K2IrO4 (C2/m), neutral O-site vacancy (V_{O}) (next to 1 Ir), 28 atoms per supercell; HSE; mean density of states in a window of roughly ±0.4 eV centred on EF: 0.108 states/eV per atom; degree of spin polarisation around EF: 94.09 %; net spin magnetisation per cell: 6 Bohr magnetons
YZr5N6 (C2/m), neutral H interstitial (H_{i}), 36 atoms per supercell; GGA-PBEsol; mean density of states in a window of roughly ±0.4 eV centred on EF: 0.296 states/eV per atom
Nb2Pt2SeS3Te4, 2D slab; rSCAN; mean density of states in a window of roughly ±0.4 eV centred on EF: 0.476 states/eV per atom
Sc2TiGa9 (P4/mmm); SCAN+rVV10; mean density of states in a window of roughly ±0.4 eV centred on EF: 0.383 states/eV per atom
Sc4MoAl3 (I4/mmm), Ti substituting for Sc, 25% Ti; TM; mean density of states in a window of roughly ±0.4 eV centred on EF: 0.492 states/eV per atom
CrAu2 (I4/mmm), neutral Au-site vacancy (V_{Au}), 24 atoms per supercell; GGA-PBEsol; mean density of states in a window of roughly ±0.4 eV centred on EF: 0.704 states/eV per atom; net spin magnetisation per cell: 0.044 Bohr magnetons; maximum spin magnetic moment on a single atom: 3.461 Bohr magnetons; degree of spin polarisation around EF: -1.00 %
Ni2HfGe2 (I4/mmm), substitutional Cu on the Ni site (Cu_{Ni}), 10% Cu substitution; r²SCAN; mean density of states in a window of roughly ±0.4 eV centred on EF: 0.509 states/eV per atom
fluorite-type AuAl2, substitutional Mo on the Au site (Mo_{Au}), 25% Mo substitution; r²SCAN; mean density of states in a window of roughly ±0.4 eV centred on EF: 0.426 states/eV per atom
MgY6Ru5 (Immm); rev-vdW-DF2; mean density of states in a window of roughly ±0.4 eV centred on EF: 0.639 states/eV per atom
Hf2TaSe3Te3 (P3m1); DFT-LDA; mean density of states in a window of roughly ±0.4 eV centred on EF: 0.372 states/eV per atom
TiCoAl (I4mm), neutral Ti-site vacancy (V_{Ti}), 27 atoms per supercell; HSE; mean density of states in a window of roughly ±0.4 eV centred on EF: 0.530 states/eV per atom
Sc2Nb3Ge3 (Amm2); r²SCAN+rVV10; mean density of states in a window of roughly ±0.4 eV centred on EF: 0.493 states/eV per atom
TiAl (Pmma), substitutional Mo on the Ti site (Mo_{Ti}) (next to 6 Al and 6 Ti), substitution level 1/16; HSE; mean density of states in a window of roughly ±0.4 eV centred on EF: 0.680 states/eV per atom
Ti2Ni2Cu2InAl (P-4m2), substitutional Ta on the Ti site (Ta_{Ti}) (14-fold site), substitution level 1/8; r²SCAN+SOC; mean density of states in a window of roughly ±0.4 eV centred on EF: 0.439 states/eV per atom
Nb4AlC2P (P-6m2); r²SCAN+D3(BJ)-ATM; mean density of states in a window of roughly ±0.4 eV centred on EF: 0.363 states/eV per atom
Nb3CN2 (P-6m2); HISS; mean density of states in a window of roughly ±0.4 eV centred on EF: 0.316 states/eV per atom
Mo4P3As5 (Cm), substitutional Se on the As site (Se_{As}) (site 3 of 5), substitution level 1/15; GGA-PBEsol; mean density of states in a window of roughly ±0.4 eV centred on EF: 0.371 states/eV per atom
WTiSn2S8 (C2/m), neutral H interstitial, 24-atom cell; GGA-PBEsol; mean density of states in a window of roughly ±0.4 eV centred on EF: 0.392 states/eV per atom
Ta4AlSi (I422); HSE; mean density of states in a window of roughly ±0.4 eV centred on EF: 0.454 states/eV per atom
Sc4Ge2N (I4/mmm), substitutional S on the N site (S_{N}), substitution level 1/5; SOGGA11; mean density of states in a window of roughly ±0.4 eV centred on EF: 0.635 states/eV per atom
FeRhCu2 (I-4m2), substitutional Zn on the Fe site (Zn_{Fe}), substitution level 1/8; r²SCAN; mean density of states in a window of roughly ±0.4 eV centred on EF: 0.482 states/eV per atom; degree of spin polarisation around EF: -34.74 %; net spin magnetisation per cell: 27.7 Bohr magnetons; maximum spin magnetic moment on a single atom: 3.319 Bohr magnetons
CrPt2Pd (P4/mmm), substitutional Ni on the Cr site (Ni_{Cr}), substitution level 1/8; r²SCAN (remark: doubtful); mean density of states in a window of roughly ±0.4 eV centred on EF: 1.205 states/eV per atom; net spin magnetisation per cell: 23.48 Bohr magnetons
NbPd6Zn (P4/mmm), neutral Zn-site vacancy (V_{Zn}), 32 atoms per supercell; HISS; mean density of states in a window of roughly ±0.4 eV centred on EF: 0.336 states/eV per atom
SrIrSi3 (Fmm2); DFT-LDA; mean density of states in a window of roughly ±0.4 eV centred on EF: 0.375 states/eV per atom
TaW3S2Se6 (Pm), neutral W-on-Se antisite (site 5 of 6), 24-atom cell; HISS; mean density of states in a window of roughly ±0.4 eV centred on EF: 0.289 states/eV per atom
Ti2PdN (R-3m), neutral N-site vacancy (V_{N}), 28 atoms per supercell; HSE (remark: doubtful: the average over energy may be far from the value at the Fermi level itself, and can even change the other way); mean density of states in a window of roughly ±0.4 eV centred on EF: 0.528 states/eV per atom
PtNi2Cu5 (Pbam), substitutional Ag on the Ni site (Ag_{Ni}), substitution level 1/8; r²SCAN; mean density of states in a window of roughly ±0.4 eV centred on EF: 0.698 states/eV per atom
Ca6Zn5Ga (Cmmm); GGA-PBEsol; mean density of states in a window of roughly ±0.4 eV centred on EF: 0.615 states/eV per atom
La8Ni6CO15 (C2/m); GGA-PBEsol; mean density of states in a window of roughly ±0.4 eV centred on EF: 0.360 states/eV per atom; degree of spin polarisation around EF: -11.54 %; maximum spin magnetic moment on a single atom: 0.476 Bohr magnetons
TiMo3S4Se4 (P3m1), neutral S-site vacancy (V_{S}) (site 1 of 4), 36 atoms per supercell; r²SCAN; mean density of states in a window of roughly ±0.4 eV centred on EF: 0.207 states/eV per atom
Ca2Rh3CuSb4 (P-4m2), neutral Sb-site vacancy (V_{Sb}) (site 1 of 3), 30 atoms per supercell; rev-vdW-DF2; mean density of states in a window of roughly ±0.4 eV centred on EF: 0.614 states/eV per atom
AlNbCN (P3m1), O substituting for C, 1 in 9; r²SCAN; mean density of states in a window of roughly ±0.4 eV centred on EF: 0.384 states/eV per atom